Calculated properties

1. the aqueous cleavage of the Si-O bond of SiF3-OSi(OSiH3)3 (a cluster model of SiO2) by HF, 3 further explicit waters, etchant at 1 mol/L, associative path: ωB97M-V/SMD//B3LYP-D4 (remark: this method missed its lab check) Gibbs energy barrier at 25 °C (largest rise from the reactants or any minimum reached first) 31.9 kJ/mol, log10 of the Eyring rate per bond in s⁻¹ (25 °C, 1 mol/L of etchant) 7.2